With DFT-r2SCAN, we obtain for La2MgAu3Ge4 [P-4m2] a distance between the nearest gold and germanium atoms of 2.53 Å, a distance between the nearest magnesium and germanium atoms of 2.69 Å and a distance between the nearest lanthanum and germanium atoms of 3.36 Å.
With r2SCAN+U, we obtain for CaCu3Ga2O12Ta2 [Pn-3] a distance between the nearest copper and oxygen atoms of 1.98 Å, a distance between the nearest gallium and oxygen atoms of 1.98 Å, a distance between the nearest tantalum and oxygen atoms of 1.99 Å and a distance between the nearest calcium and oxygen atoms of 2.63 Å.
Calculations on O13P3W2 [P-1] with r2SCAN+U yield a distance between the nearest phosphorus and oxygen atoms of 1.49 Å and a distance between the nearest tungsten and oxygen atoms of 1.68 Å.
Calculations on C12H10N2S2Sn [P-1] with r2SCAN+rVV10 yield a distance between the nearest hydrogen and carbon atoms of 1.08 Å, a first-neighbor distance r(C–C) of 1.39 Å, a distance between the nearest nitrogen and sulfur atoms of 1.55 Å and a distance between the nearest tin and carbon atoms of 2.14 Å.